DFT results

According to r2SCAN with HSE06 band edges, a vanadium-for-Mg substitution in β-MgSO4 (growth conditions most conducive to defect formation) has a formation energy with Fermi level in mid gap of 0.91 eV. According to r2SCAN with HSE06 band edges, a W-for-Nb substitution in cation-ordered rock-salt Li3NbO4 (growth conditions most conducive to defect formation) has a formation energy with Fermi level in mid gap of -0.88 eV. According to r2SCAN with HSE06 band edges, antisite Ba on the Sc sublattice in Ba2Sc2(B2O5)(BO3)2 (space group C2/c) (Wyckoff position 4a at (0, 0, 0), chemical potentials most favourable to the defect) (remark: further charges may be stable) has a formation energy with Fermi level in mid gap of 1.12 eV. At the r2SCAN with HSE06 band edges level, a Pm-for-In substitution in In4Sn3O12 (space group P1) (Wyckoff position 1a at (0, 0, 0), chemical potentials most favourable to the defect) (remark: further charges may be stable) shows a formation energy with Fermi level in mid gap of 0.86 eV. According to r2SCAN with HSE06 band edges, a Cr-for-Zr substitution in Cs2ZrF6 (space group P-3m1) (growth conditions most conducive to defect formation) has a formation energy with Fermi level in mid gap of 0.08 eV. According to r2SCAN with HSE06 band edges, a Cl-for-O substitution in GaGeO3 (space group P-31m) (growth conditions most conducive to defect formation) has a formation energy with Fermi level in mid gap of 0.92 eV. According to r2SCAN with HSE06 band edges, an Al-for-Ge substitution in clinoenstatite-type MgGeO3 (growth conditions most conducive to defect formation) has a formation energy with Fermi level in mid gap of 0.95 eV. At the r2SCAN with HSE06 band edges level, a Sn-for-Bi substitution in orthorhombic BiVO4 (growth conditions most conducive to defect formation) shows a formation energy with Fermi level in mid gap of 0.99 eV. At the r2SCAN with HSE06 band edges level, an As-for-Zn substitution in ZnInGaO4 (space group R3m) (growth conditions most conducive to defect formation) shows a formation energy with Fermi level in mid gap of -1.38 eV. According to r2SCAN with HSE06 band edges, a Eu-for-Ba substitution in BaAl4O7 (space group Pnma) (growth conditions most conducive to defect formation) has a formation energy with Fermi level in mid gap of 0.75 eV. According to r2SCAN with HSE06 band edges, a Cl-for-O substitution in Ba5Ta4O15 (space group P-3m1) (6i site at (0.16, 0.84, 0.39), under the growth conditions most favorable for the defect) (remark: further charges may be stable) has a formation energy with Fermi level in mid gap of 0.30 eV. At the r2SCAN with HSE06 band edges level, a Nb-for-Mo substitution in β-RbSmMo2O8 (growth conditions most conducive to defect formation) (remark: further charges may be stable) shows a formation energy with Fermi level in mid gap of 1.27 eV.